Task: estimate the r2SCAN result for interstitial O near the interface of monoclinic HfO2(001) on amorphous SiO2 (0.1 Å into the amorphous SiO2 from interface 2, bonded to 2 Si at charge 0, bonded to 2 Si at charge -2) (remark: one site in one model; shallow levels aren't counted; includes a wider rearrangement of the stack; the defect moves or rebonds away from this site; its depth differs with its charge).
Answer: most stable charge state for E_F at the valence band maximum of monoclinic HfO₂ 0.00 e and stable charge state at E_F = E_CBM of monoclinic HfO₂ -2 e